{"formula": "Ag2Mg3", "sg": "I4/mmm, #139", "xc": "r2SCAN", "formation enthalpy [eV/atom]": -0.18}
{"formula": "Tc3Sm2Si4", "sg": "P-1, #2", "xc": "r2SCAN", "formation enthalpy [eV/atom]": -0.69}
{"formula": "Mn3Na2O7", "sg": "P-1, #2", "xc": "r2SCAN", "formation enthalpy [eV/atom]": -2.08}
{"formula": "Bi3Cd4Rb", "sg": "P4/mmm, #123", "xc": "r2SCAN", "formation enthalpy [eV/atom]": -0.18}
{"formula": "α-Zn2V2O7", "sg": "C2/c", "xc": "r2SCAN+rVV10", "formation enthalpy [eV/atom]": -2.26}
{"formula": "RhMgP", "sg": "P213, #198", "xc": "r2SCAN", "formation enthalpy [eV/atom]": -0.62}
{"formula": "D019 Fe3Ge", "sg": "P63/mmc, #194", "xc": "r2SCAN", "formation enthalpy [eV/atom]": -0.04}
{"formula": "HfTi2O6", "sg": "C2/m", "xc": "r2SCAN", "formation enthalpy [eV/atom]": -3.42}
{"formula": "gadolinium zirconate", "sg": "Fd-3m, #227", "xc": "HSE06", "formation enthalpy [eV/atom]": -3.60}
{"formula": "Fe3Mn2Ge", "sg": "P63/mmc, #194", "xc": "r2SCAN", "formation enthalpy [eV/atom]": -0.02}
{"formula": "Cs2Sb3Te6", "sg": "C2/m, #12", "xc": "r2SCAN+rVV10", "formation enthalpy [eV/atom]": -0.46}
{"formula": "Mg2HgCdS4", "sg": "I-42m", "xc": "HSE06", "formation enthalpy [eV/atom]": -1.04}